First-principles data

Task: estimate the BLYP result for Nb$_{2}$WTaC$_{4}$ (space group Cm, #8).
Answer: enthalpy of formation -0.26 eV per atom